DFT results

| crystal | case | functional | remark | result |
|---|---|---|---|---|
| Si(100) 2×1 with both atoms of every dimer bearing one F | etch step F2(g) → F (on a further Si) + F (on its neighbour Si and a further Si), with the surface's Si-Si parted (the first reaction of F2 near the Ge-Si back bond of (*Si)2GeF2; once the site has reacted with 1 F2; Ge in place of the reacting Si atom), 1.18 nm² cell | transition-state theory on RPBE//r2SCAN+rVV10 | r2SCAN+rVV10 missed its lab check on barriers; another bond may react more easily; the saddle may be that of another motion | common logarithm of the reaction frequency per free site in s⁻¹ at 25 °C, gas supplied at 1 Torr -1.9; common logarithm of the reaction frequency per free site in s⁻¹ at 250 °C, gas supplied at 1 Torr 0.4; common logarithm of the reaction frequency per free site in s⁻¹ at 600 °C, gas supplied at 1 Torr 1.8 |
| a-SiO2 (1.4 free OH nm⁻²) | etch step (*O)3SiF + HF(g) → (*O)2SiF2 + *OH (HF breaking the Si-O back bond), at the Si that starts bonded to F at 1.58, O at 1.62, O at 1.64 and O at 1.66 Å, whose 1.66 Å bond breaks, 1.45 nm² cell | transition-state theory on HSE06-D3(BJ)//r2SCAN+rVV10 with a CCSD(T) cluster correction | r2SCAN+rVV10 missed its lab check on barriers; one patch of a glass that a learned potential made; one site of one small amorphous model; the surface is metastable, as it has a lower form | decadic logarithm of the barrier-crossing frequency per vacant site in s⁻¹ from the gas at 1 Torr and 25 °C -7.6; decadic logarithm of the barrier-crossing frequency per vacant site in s⁻¹ from the gas at 1 Torr and 250 °C -3.3; decadic logarithm of the barrier-crossing frequency per vacant site in s⁻¹ from the gas at 1 Torr and 600 °C -1.0; log10 of the rate constant in s⁻¹ for reaction from the adsorbed state at 25 °C -3.9; log10 of the rate constant in s⁻¹ for reaction from the adsorbed state at 250 °C 2.9; log10 of the rate constant in s⁻¹ for reaction from the adsorbed state at 600 °C 6.5 |